Compound  Symmetry  System  Functional  Remark  Result
Bi<sub>2</sub>S<sub>3</sub>  R-3c, #167  uniaxial strain ∥ [0001]: +0.8%  SevenNet-0 (machine-learned potential)  -  elastic strain energy 0.128 meV per atom; uniaxial stress σ (positive in tension) 0.186 GPa
YNiB<sub>2</sub>  Amm2, #38  uniaxial strain ∥ [100]: +0.75%  CHGNet 0.3.0 (machine-learned potential)  -  elastic strain energy 0.281 meV per atom; uniaxial stress σ (positive in tension) 0.919 GPa
AuAgCl<sub>6</sub>  R-3, #148  (0001)-plane biaxial strain: -1%  r2SCAN+D3(BJ)-ATM  -  elastic strain energy 0.432 meV per atom; half-trace of the in-plane stress tensor (compression negative) -0.307 GPa
Ba<sub>2</sub>LaTaO<sub>6</sub>  R-3, #148  +2.4% [1-100] uniaxial strain, lateral dimensions fixed  DFT-r2SCAN  doubtful: a reported test of magnetic order or of stability may not show what is said of it  elastic strain energy 5.488 meV per atom
ordered In<sub>0.5</sub>Ga<sub>0.5</sub>BiS  Cm, #8  applied [001]–[010] shear of +3.38%  rVV10  -  elastic strain energy 1.556 meV per atom; shearing stress (τ) 0.500 GPa
ordered Zr<sub>0.5</sub>Ti<sub>0.5</sub>O<sub>2</sub>  C2, #5  (001)-plane biaxial strain: -1.5%  rigid-ion Morse (force field)  doubtful  elastic strain energy 7.642 meV per atom; half-trace of the in-plane stress tensor (compression negative) -6.329 GPa
InGa4As2Sb3  Imm2  +1% biaxial strain in the (001) plane  DFT-r2SCAN  -  elastic strain energy 1.546 meV per atom; half-trace of the in-plane stress tensor (compression negative) 0.891 GPa
Ca<sub>3</sub>AlGa<sub>2</sub>Si<sub>2</sub>NbO<sub>14</sub>  C2, #5  uniaxial strain ∥ [100]: -0.5%  PET-MAD-S 1.6 (machine-learned potential)  -  elastic strain energy 0.111 meV per atom; uniaxial stress σ (positive in tension) -0.575 GPa